Computed values

Formula; Symmetry; Method; Result
AgCoF5 (silver cobalt fluoride); C2/c, #15; r2SCAN+U+rVV10; magnetization M 0.00 μB per atom
SrCeBiAuO6; P2/m; r2SCAN; E_form -2.12 eV atom⁻¹
Ti-Mn-Al compound Ti2Mn3Al; P6_3/mmc, #194; r2SCAN; bulk modulus B0 77 GPa
MgTeO4; P2_1/c, #14; r2SCAN+rVV10; bulk modulus B0 151 GPa